| Formula | Symmetry | System | Functional | Result |
|---|---|---|---|---|
| RbSc2Cl7 | Cmmm | -1.5% biaxial strain in the (001) plane | r2SCAN | lattice parameter a 7.953 Å; lattice parameter b 12.93 Å; unit-cell parameter c 5.014 Å; calculated density 2.728 g/cm³; nearest-neighbor distance averaged over all atoms 2.634 Å; d_min(Rb–first shell) 3.438 Å |
| trigonal Al3 In3 N1 P5 | P3m1 | at 3 gigapascals | PBEsol | softest optical mode frequency at q = 0 (negative if unstable) 35.37 cm⁻¹ |
| monoclinic Al2 Nb2 V1 W1 | C2/m | - | rev-vdW-DF2 | N(E) within ~0.4 eV of EF 0.784 states/eV per atom |
| tetragonal Be1 Sb2 Sn1 | I-42d | - | r2SCAN+rVV10 | mean atomic volume 28.0 A^3/atom |